DFT results

When BVO4 [I41/amd] is calculated with r²SCAN, the lowest optical phonon at the zone centre (negative if imaginary) is 147.1 cm⁻¹, the mean lattice thermal conductivity at 300 K is 36.28 W/(m K), the lattice thermal conductivity across the c axis at 300 K is 32.07 W/(m K) and the mean lattice thermal conductivity at 300 K with a single isotope of each element is 36.51 W/(m K).